Calculated properties

r2SCAN on r2SCAN+rVV10 geometries predicts that a surface Mo atom (bonded to 10 Mo, and to O of the adsorbate; 0.2 Å above the adsorbate-free surface's top heavy atom; one of 3 alike) beside intact adsorbed Hf(OtBu)4 on uncovered (110) face of molybdenum (coverage 0.65 per nm²) has a Bader charge of Mo (ground state) of 0.28 e, a Bader charge of Mo (with the core hole, counting its charge) of -0.17 e and a range of the initial-state Mo 3d5/2 shifts over the like atoms (highest less lowest) of 0.12 eV. RPBE ΔSCF on r2SCAN+rVV10 geometries gives a C atom (bonded to 3 H and Al) of intact adsorbed AlMe on uncovered (111) face of copper (coverage 1.14 per nm²) (remark: not checked against measurements; the hole is probably overscreened in this small cell) a core-level C 1s binding-energy shift (relative to C bonded to 3 H and Al in gaseous AlMe, after adding the adsorbate-free surface's work function) of -0.96 eV. TASK predicts that substitutional Si on an Al site near the amorphous Al$_{2}$O$_{3}$/amorphous SiO$_{2}$ interface (1.7 Å into the amorphous Al2O3 from interface 2, at a site bonded to 4 O) (remark: one site in one model; shallow levels aren't counted; includes a wider rearrangement of the stack) has a stable charge with the Fermi level at the VBM of amorphous Al2O3 of 1 e and a stable charge with the Fermi level at the CBM of amorphous Al2O3 of -1 e. r2SCAN+rVV10 predicts that polar orthorhombic (Pca21) Hf$_{0.5}$Zr$_{0.5}$O$_{2}$ with Tb on 18.8% of the cation sites and compensating vacancies on 4.69% of the O sites (stress-free, one quasi-random Hf13Zr13Tb6O61 cell, single domain, axis 1 the long one and 3 along the polarization as counted from fluorite) (remark: not checked against measurements; the polar phase is strongly distorted; a more distorted form of the stress-free polar phase is lower) has an elastic constant C11 of 314 GPa, an elastic constant C22 of 379 GPa, an elastic constant C33 of 364 GPa, an elastic constant C23 of 134 GPa, an elastic constant C13 of 103 GPa and an elastic constant C12 of 135 GPa. rev-vdW-DF2 gives Rh(acac)(CO)$_{2}$ adsorbed on Rh(211) precovered with 7.9 O per nm² (1.78 nm² cell, acac: acetylacetonate) (remark: this method missed its lab check on clean surfaces; the surface itself rearranges; an adsorbed state may be short-lived; it binds differently on the clean surface) a change in adsorption energy from the clean surface (positive if weaker) of 2.56 eV. hybrid DFT (HSE06) predicts that $\mathrm{F_{O}}$-$\mathrm{V_{O}}$ in rutile GeO$_{2}$ (charge 0, spin 1/2, about C2v symmetry, nucleus: O with 3 Ge at 1.85 to 1.87 Å, 1.87 Å from the atom with the most spin, mean of 2 alike) has a principal ¹⁷O hyperfine value (smallest in size) of -47.9 MHz, a principal ¹⁷O hyperfine value (middle in size) of -48.1 MHz, a principal ¹⁷O hyperfine value (largest in size) of -73.4 MHz and a core-polarization part of the isotropic ¹⁷O hyperfine coupling of 6.02 MHz. ωB97M-V/C-PCM//B3LYP-D4 predicts that the aqueous oxidation of the Si-H bond of SiH(CH3)2-H (a cluster model of hydrogen-rich SiC or SiCO) by H2O2 (3 further explicit waters, etchant at 1 mol/L, an alternative to the lowest path found, multistep oxidation) (remark: this method missed its lab check) has a Gibbs energy barrier at 25 °C (largest rise from the reactants or any minimum reached first) of 173.7 kJ/mol. DD-r2SCAN gives $\mathrm{C_{O}}$-$\mathrm{Sc_{Hf}}$ in monoclinic HfO$_{2}$ (space group P2$_{1}$/c, No. 14) (in its lowest form at each charge) (remark: not checked against measurements) a lowest principal value of the elastic dipole (positive if it expands the crystal) (charge +3, Fermi level at the valence band top) of -0.9 eV, a middle principal value of the elastic dipole (positive if it expands the crystal) (charge +3, Fermi level at the valence band top) of 8.6 eV and a highest principal value of the elastic dipole (positive if it expands the crystal) (charge +3, Fermi level at the valence band top) of 11.1 eV. PBE0-D3(BJ)//ωB97X-D3(BJ) gives the gas-phase dissociative electron attachment e⁻ + PMe2(NEtMe) → PMe2 + NEtMe⁻ (remark: not checked against measurements) a thermochemical threshold energy at 0 K of 2.28 eV. DFT (r2SCAN) gives interstitial Sn in a-C:H (36 at.% H) (charge +1, mean over cells' lowest sites) (remark: this method missed its lab check; the glass is a bond-switching model; charge or spin leaves the guest in some cells) a distance from Sn to its nearest atom of 2.24 Å. r2SCAN+rVV10//rev-vdW-DF2 predicts that solid Os(C10H22N2)O2 (C10H22N2 has SMILES CC(C)(C)[N-]CC[N-]C(C)(C)C) (molecular crystal, space group Pbcn, 4 formula units per primitive cell) (remark: the same calculation in rev-vdW-DF2 missed its lab check on differences between like compounds; melting and decomposition are ignored) has a log10 of the vapor pressure in Pa (25 °C) of -4.8, a log10 of the vapor pressure in Pa (100 °C) of -0.6, a log10 of the vapor pressure in Pa (150 °C) of 1.4, a log10 of the vapor pressure in Pa (200 °C) of 3.0 and a sublimation temperature at a vapor pressure of 1 Torr of 445 K. r2SCAN with half a core hole predicts that an O atom (of a hydroxyl; neighbours Zn at 2.01 Å (which has 5 O), Zn at 2.01 Å (4 O), Zn at 2.02 Å (4 O); H at 0.971 Å; 0.97 Å from the defect) at interstitial H (charge +1; as a hydroxyl; nearest metals Zn at 2.2 Å, Zn at 2.4 Å, Zn at 2.4 Å, Zn at 2.5 Å and Zn at 3.2 Å) in amorphous multicomponent oxide with In, Ga and Zn cations in a mole ratio of 2:1:3 (1 eV broadening, energy scale calibrated to ZnO's measured peak) (remark: such values missed their lab check; a learned potential made the glass; includes a lasting rearrangement of the glass) has an onset of the O K-edge absorption (where the cross-section reaches 0.25 Mb) of 533.87 eV, a centroid of the O K-edge absorption (over 528 to 548 eV) of 540.50 eV, a peak energy of the O K-edge absorption (1st of 2 peaks) of 535.8 eV and a peak energy of the O K-edge absorption (2nd of 2 peaks) of 539.2 eV. r2SCAN+rVV10 predicts that the reaction S-S + HCl → S-Cl + H-S of one molecule with one S-S bond in GeS$_{2}$ in the amorphous state (at one 2.06 Å bond picked as typical, with the attacked S bonded to 1 S and 1 Ge, and the leaving S to 1 S and 1 Ge at an angle of 95° to the bond, at the transition state) (remark: a learned potential made the glass; other bonds change too; the highest of 2 saddles) has a Bader charge of the attacked S of 0.02 e, a Bader charge of the leaving S of -0.62 e, a Bader charge of the molecule's Cl of -0.29 e and a Bader charge of the transferred H of 0.20 e. DFT (r2SCAN) predicts that Si-site Al near the boundary between SiO$_{2}$ and polar-face 4H-SiC (1.3 Å into the amorphous SiO2 from interface 2, the C face, (000-1), of 4H-SiC against SiO2, at a site bonded to 1 C + 3 O) (remark: one site in one model; shallow levels aren't counted) has a stable charge with the Fermi level at the VBM of 4H-SiC of 0.00 e and a stable charge with the Fermi level at the CBM of 4H-SiC of -1 e. r2SCAN on r2SCAN+rVV10 geometries predicts that a Sb atom (in C2H5OSb; bonded to O, and to O of the surface) of the adsorbed product of the step O-Sb(OEt)2* + H → O-Sb(OEt)* + EtOH (earlier: Sb(OEt)3 binds at O-H and loses OEt as EtOH) on OH-terminated α-cristobalite SiO$_{2}$(101) bearing 4.9 single Si–OH groups per square nanometer (coverage 0.61 per nm²) (remark: the product may have lower forms) has a Bader charge of Sb (ground state) of 1.29 e and a local spin moment of Sb (ground state) of 0.39 μB. DFT (r2SCAN) predicts that $\mathrm{Ti_{Mg}}$ in MgO (net spin 1 μB at charge +1 and 2 μB at charge 0) (remark: such values missed their lab check) has a relaxation energy (charge +1, from the geometry of charge 0) of 1.25 eV, a Huang Rhys factor (charge +1, from the geometry of charge 0) of 16, an effective phonon energy (charge +1, along the +1/0 configuration coordinate) of 76 meV, a relaxation energy (charge 0, from the geometry of charge +1) of 1.25 eV, a Huang Rhys factor (charge 0, from the geometry of charge +1) of 16 and an effective phonon energy (charge 0, along the +1/0 configuration coordinate) of 75 meV. hybrid DFT (HSE06) gives $\mathrm{P_{Si}}$-$\mathrm{V_{Si}}$ in hafnon (HfSiO$_{4}$) (charge 0, spin 1/2, about C1 symmetry, nucleus: P with 4 O at 1.54 to 1.55 Å, part of the defect, 4.4 Å from the atom with the most spin) (remark: the isotropic part lacks core polarization) a principal ³¹P hyperfine value (smallest in size) of 0.62 MHz, a principal ³¹P hyperfine value (middle in size) of -0.64 MHz and a principal ³¹P hyperfine value (largest in size) of -0.72 MHz. RPBE on rescaled r2SCAN geometries predicts that cleavage along the (0001) plane of TiB$_{2}$ (space group P6/mmm, No. 191) (AlB2-type structure, cut between atomic planes 1.61 Å apart, with Ti outermost on one side and B on the other) (remark: not checked against measurements) has a relaxed work of separation (both faces together, in the 1×1 cell) of 7.74 J/m², a rigid work of separation (both faces together, unrelaxed) of 7.91 J/m² and a peak traction (in rigid separation, estimated at r2SCAN's peak opening) of 48.7 GPa. PBEsol on r2SCAN geometries predicts that $\mathrm{Sc_{Zr}}$ in ZrC (space group Fm$\bar{3}$m, No. 225) (rich limits set by the pure elements or spontaneous vacancies, ignoring other compounds) (remark: not checked against measurements) has a solution energy (Zr-rich, Sc from bulk Sc) of 0.11 eV and a solution energy (C-rich, Sc from bulk Sc) of -0.86 eV. DFT (r2SCAN) predicts that $\mathrm{Re_{Ta}}$ in TaC (space group Fm$\bar{3}$m, No. 225) (remark: not checked against measurements) has a solution energy (against bulk Re and bulk Ta) of 2.94 eV. binary-encounter-Bethe (BEB) theory on G0W0 levels//ωB97X-D3(BJ) predicts that gaseous Fe(C4H6)(CO) (name: (butadiene)(carbonyl)iron) (remark: not checked against measurements; spin-contaminated) has an electron-impact ionization rate coefficient (Maxwellian electrons, kT = 2 eV) of 9.1e-16 m³/s, an electron-impact ionization rate coefficient (Maxwellian electrons, kT = 3 eV) of 5.2e-15 m³/s, an electron-impact ionization rate coefficient (Maxwellian electrons, kT = 5 eV) of 2.7e-14 m³/s and an electron-impact ionization rate coefficient (Maxwellian electrons, kT = 10 eV) of 1.3e-13 m³/s. PBEsol on HSE06 geometries gives $\mathrm{Ru_{i}}$ in GaN (charge +1, spin 1/2, about Cs symmetry, nucleus: Ga with 4 N at 1.83 to 2.08 Å and 1 Ru at 2.28 Å, 2.28 Å from the atom with the most spin) (remark: this charge is never the stable one) a quadrupole coupling eQVzz/h of ⁶⁹Ga of -69.4 MHz and a net spin on the atom (in its Voronoi cell) of -0.002 electrons. r2SCAN+rVV10 predicts that initially bare tetragonal SrTiO3(001), SrO-ended, after adsorbing 0.8 HBr per nm² (1.21 nm² cell) has a highest occupied level of the slab's upper half (relative to vacuum) of -5.37 eV and a lowest unoccupied level of the slab's upper half (relative to vacuum) of -2.86 eV. transition-state theory on rev-vdW-DF2//r2SCAN+rVV10 gives the etch step (*N)TiF3 + HCl(g) → *NH + TiClF3(g) (HCl breaking the last Ti-N back bond; once the site has reacted with 2 HF; Ti in place of the reacting Si atom; the site also has a dative bond to *NH; the site also has a dative bond to *NH2) on β-Si$_{3}$N$_{4}$(0001) with surface group densities of 6.0 nm⁻² for NH$_{2}$ and 6.0 nm⁻² for NH (1.50 nm² cell) (remark: r2SCAN+rVV10 missed its lab check on barriers; a higher saddle may lie on the way; a lower path may exist; the reference surface relaxed to a lower form) a log10 of the rate of crossing the barrier in s⁻¹ (from the gas at 1 Torr, per free site, 250 °C) of -25.2 and a log10 of the rate of crossing the barrier in s⁻¹ (from the gas at 1 Torr, per free site, 600 °C) of -13.9. r2SCAN+rVV10 predicts that the reaction C2H5* + H* → C2H6(g) (recombinative desorption) at two top atoms that face each other across a trough (Ga-C2H5 and Sb-H) on otherwise unpassivated GaSb(110) surface (1.58 nm² cell) has a zero-point correction to the activation barrier of -0.06 eV and a zero-point correction to the reaction energy (to the separated products) of 0.10 eV. DD-r2SCAN predicts that $\mathrm{S_{Si}}$-$\mathrm{S_{Si}}$ in Si (net spin 1 μB at charge +1 and 0 μB at charge 0) (remark: depends on the cell's size; such barriers missed their lab check, and real ones can be far lower) has a Marcus capture barrier (electron capture at charge +1) of 0.42 eV. LC-ωPBE-D3(BJ)/SMD//B3LYP-D4 predicts that the aqueous cleavage of the Si-O bond of Si(OH)-O at a corner of the prism Si6O9, on the edge between its two triangles, whose other corners bear H (a cluster model of SiO2) by water (helped by H3PO4) (3 further explicit waters, etchant at 1 mol/L, associative path) (remark: this method missed its lab check) has a Gibbs energy of the product complex relative to the separated reactants (25 °C) of 24.2 kJ/mol. DFT (PBEsol) predicts that Ti5 cluster on Ag(111) (lowest form found, unreacted with the surface) (remark: the same calculation in r2SCAN+rVV10 missed its lab check) has a binding energy per atom against isolated adatoms (positive if bound) of 1.27 eV, an energy to detach one atom as an isolated adatom of 1.59 eV, an energy per atom relative to the bulk metal of 1.46 eV, a binding energy per atom against free atoms (positive if bound) of 4.36 eV and an energy to split into adsorbed clusters of 3 and 2 atoms of 1.65 eV. r2SCAN-D4/SMD//B3LYP-D4 with no outer waters gives the aqueous conversion of [Ta(C7H4O3)(OH)3(H2O)] (distorted octahedral, singlet, ligand bound by 1 carboxyl O and 1 phenolic O) to [Ta(C7H5O3)(OH)4(H2O)] (octahedral, singlet, ligand bound by 1 carboxyl O, protonated at phenolic O) (balanced by liquid water; ligand, in any protonation state: salicylate) (remark: not checked against measurements) a standard Gibbs energy change at 25 °C of 10.4 kJ/mol. hybrid DFT (HSE06) gives interstitial oxygen near the interfaces of a ZrO$_{2}$/SiO$_{2}$ bilayer dielectric on Si(001) (2.4 Å into the amorphous SiO2 from interface 3, the second interface of SiO2 with ZrO2, bonded to 2 Si at charge 0, bonded to 2 Si at charge -2) (remark: one site in one model; the defect moves or rebonds away from this site; this method missed its lab check) an isotropic O-17 hyperfine coupling of the atom with the most spin (charge state -1) of -74.3 MHz. hybrid DFT (HSE06) predicts that C on Al's site next to Ga on Al's site in α-Al2O3 (space group R-3c) (charge +2, spin 1/2, about C1 symmetry, nucleus: O with 3 Al at 1.77 to 1.87 Å, 2.74 Å from the atom with the most spin) has an isotropic ¹⁷O hyperfine coupling a of -3.74 MHz, an axial ¹⁷O hyperfine coupling b (A∥ = a + 2b) of -3.67 MHz, a quadrupole coupling eQVzz/h of ¹⁷O of 3.84 MHz, a field-gradient asymmetry η of 0.25, a net spin on the atom (in its Voronoi cell) of 0.019 electrons and a net s spin on the atom (in its PAW sphere) of 0.001 electrons. RPBE//rev-vdW-DF2 predicts that the dissociation of adsorbed SiH$_{4}$ into adsorbed SiH$_{3}$ and H on the Cl-covered, Si-terminated TaSi$_{2}$(10$\bar{1}$2) surface (9.2 Cl nm⁻²) (1.53 nm² cell) (remark: the surface itself rearranges; an adsorbed state may be short-lived; the layer has a lower arrangement that the search missed; the layer rearranges into a higher form than its reference, and a lower one may exist; may include a further rebuilding of the surface; the layer is metastable; the reactant is unbound in this method, so this means little; the top lies below the separated reactants or products) has an activation barrier from the adsorbed reactant of 1.64 eV.